A Ga atom (bonded to 4 O; 2.94 Å from the defect) at interstitial H (charge +1; as a hydroxyl; nearest metals Zn at 2.4 Å, In at 2.6 Å, In at 2.7 Å, In at 2.8 Å and In at 2.8 Å) in melt-quenched amorphous InGaZnO₄ (quench rate 3 K/ps) was studied in r2SCAN (remark: not checked against measurements; a learned potential made the glass; without the cell's charged background, about 0.2 eV higher per unit of positive charge; with the core hole its sign may differ), where its initial-state Ga 1s core-level shift (CLS) from the mean Ga binding energy in the defect-free film equals -0.10 eV and its initial-state chemical shift of the Ga 1s XPS binding energy from the same atom's defect-free value equals 0.01 eV.